First-principles data

r2SCAN gives tetragonal AuZn₂AlTe₄ (space group I4̄2m, #121) (remark: doubtful: two programs disagree under PBEsol) a mean lattice thermal conductivity at 300 K of 1.548 W/(m K), a lattice thermal conductivity across the c axis at 300 K of 1.661 W/(m K) and a mean lattice thermal conductivity at 300 K with a single isotope of each element of 1.565 W/(m K).